First-principles data

Formula & Space group & System & Functional & Remark & ⁴⁷Ti hyperfine matrix eigenvalue with the smallest absolute value [MHz] & ⁴⁷Ti hyperfine matrix eigenvalue with the second-largest absolute value [MHz] & ⁴⁷Ti hyperfine matrix eigenvalue with the largest absolute value [MHz] & Core correction A$_{1c}$ to the isotropic ⁴⁷Ti HFCC [MHz] \\
\hline
rutile titanium dioxide & - & H$_\text{i}$, charge 0, spin 1/2, about C1 symmetry, nucleus: Ti with 6 O at 1.88 to 2.02 Å, 2.83 Å from the atom with the most spin & hybrid DFT (HSE06) & hardly checked against measurements for such a metal; much of the isotropic part may be the PAW potential's error; the orbital term is left out, and may be large & -0.09 & 2.91 & 5.89 & 6.62 \\
beta-silicon nitride & P6$_3$/m & Ti$_\text{Si}$-V$_\text{N}$ complex, charge 0, spin 1/2, on the N site with 3 Si at a mean 1.73 Å, about Cs symmetry, nucleus: Ti with 4 N at 1.91 to 2.75 Å, part of the defect and with the most spin & hybrid DFT (HSE06) & transition-metal guests' couplings missed their lab check; much of the isotropic part may be the PAW potential's error; the orbital term is left out, and may be large & 0.80 & 20.1 & 37.4 & 35.2 \\
diamond cubic Si & Fd-3m & interstitial Ti, charge +2, spin 1, about C3v symmetry, nucleus: Ti with 10 Si at 2.48 to 2.81 Å, part of the defect and with the most spin & hybrid DFT (HSE06) & transition-metal guests' couplings missed their lab check; much of the isotropic part may be the PAW potential's error; the orbital term is left out, and may be large & 14.8 & 14.8 & 22.9 & 33.4 \\
tetragonal SrTiO3 & I4/mcm & vacancy of Sr next to interstitial H, charge 0, spin 1/2, about C1 symmetry, nucleus: Ti with 6 O at 1.84 to 2.10 Å, 2.06 Å from the atom with the most spin & hybrid DFT (HSE06) & this charge is never the stable one; some of the distortion may be the host's own & 3.09 & 3.64 & 3.79 & -1.39 \\
HfZrO4 & Pc & Ti on Hf's site, polar orthorhombic phase, Hf and Zr in alternate (001) planes, charge +2, spin 1, about C1 symmetry, nucleus: Ti with 7 O at 1.90 to 2.21 Å, part of the defect, 2.21 Å from the atom with the most spin & hybrid DFT (HSE06) & transition-metal guests' couplings missed their lab check; a lower, rearranged state exists; much of the isotropic part may be the PAW potential's error; the orbital term is left out, and may be large & 3.30 & 3.45 & 3.71 & -1.55 \\